DFT results

When a freestanding HfO<sub>2</sub> membrane with (111) faces and 5 cation layers, derived from the centrosymmetric Pbcn polymorph (H<sub>2</sub>O adsorbed on both surfaces at 2 per 48 Å² each, indexed to lattice parameters 4.9, 5.7 and 5.2 Å) is calculated with r2SCAN+rVV10 (remark: the same calculation in HSE06 missed its lab check; sensitive to the arrangement of H; the k-mesh can miss a band edge), the IP (bulk VBM, average of both sides) is 7.76 eV.
When an isolated slab with 6 metal-atom layers built from bulk P21/c Hf<sub>0.5</sub>Zr<sub>0.5</sub>O<sub>2</sub> in the (001) orientation (Hf and Zr planes interleaved one by one, at the film's relaxed in-plane lattice constants, as-cut reference areas, both faces bare) is calculated with one-shot HSE06 on r2SCAN+rVV10 orbitals and geometries (remark: not checked against measurements; the film left that phase as it relaxed, and what it became depends on the search; the k-mesh can miss a band edge), the average ionization potential of the two surfaces is 9.11 eV, the χ (mean of both faces) is 3.02 eV and the theoretical band-gap energy (counting any surface states) is 6.09 eV.
We ran r2SCAN+rVV10 on a Pca2_1 ZrO<sub>2</sub> (001) slab in vacuum (3 cation layers) (polar c axis, F⁻ adsorption on the positive face and F-for-O substitution on the negative face, 1 of each per 27 Å² surface cell) (remark: not checked against measurements; the k-mesh can miss a band edge) and found that its ionisation potential at the positive polar surface is 5.97 eV, its ionization energy of the negative polar surface is 7.35 eV, its electron affinity χ of the positively poled surface is 2.58 eV, its χ (P⁻ surface) is 3.95 eV and its theoretical band-gap energy (counting any surface states) is 3.39 eV.
We ran one-shot HSE06 on r2SCAN+rVV10 orbitals and geometries on a substrate-free ultrathin film of anatase-type TiO<sub>2</sub> (parent space group I41/amd, (101) orientation, 4 cation layers) (2×1 slab, coverage of 2 HF per 39 Å² on each face) (remark: this method missed its lab check; sensitive to the arrangement of H; the k-mesh can miss a band edge) and found that its IP (bulk VBM, average of both sides) is 8.55 eV.